Calculated properties

| formula | system | theory | remark | nearest-neighbor distance of La [Å] |
|---|---|---|---|---|
| lanthanum interstitial in amorphous CaMgSi2O6 | q = +2, ensemble mean over amorphous models, lowest-energy site in each | DFT-r2SCAN | this method missed its lab check; a learned potential made the glass; charge or spin leaves the guest in some cells | 2.28 |
| an extra La atom in amorphous Si4O5N2 | charge +3, mean over cells' lowest sites | DFT-r2SCAN | this method missed its lab check; a learned potential made the glass | 2.36 |
| lanthanum interstitial in amorphous SnO2 | q = +3, ensemble mean over amorphous models, lowest-energy site in each | DFT-r2SCAN | this method missed its lab check; a learned potential made the glass | 2.25 |